Simulation summary

At the DFT (LDA) level, Mo1 S4 Ti1 (No. 8) shows a density of states within about 0.2 eV of the Fermi level of 0.587 states/eV per atom.
According to DFT (r2SCAN), a (110)-oriented surface of β-NiAl (film 10.2 angstroms in thickness) has a density of states within about 0.2 eV of the Fermi level of 0.497 states/eV per atom.
According to DFT-PBEsol, a (111)-oriented surface of cubic TiH2 (film 7.7 angstroms in thickness) has a density of states within about 0.2 eV of the Fermi level of 0.766 states/eV per atom.
At the PBE+D2 level, GaAl2 (I4/mmm) shows a density of states within about 0.2 eV of the Fermi level of 0.420 states/eV per atom.